4H-SiC, Pt dopant on a Si site (Pt_Si), 4H polytype, charge -1, spin 3/2, on the hexagonal site of Si, about C3v symmetry, nucleus: C with 4 Si at 1.87 to 1.89 Å, 4.77 Å from the atom with the most spin, mean of 9 alike; DFT-HSE06; principal ¹³C hyperfine coupling constant of smallest magnitude 4.77 MHz; principal ¹³C hyperfine coupling constant of intermediate magnitude 4.82 MHz; largest-magnitude principal value of the ¹³C hyperfine tensor 7.85 MHz; core contribution to A_iso(¹³C) -0.90 MHz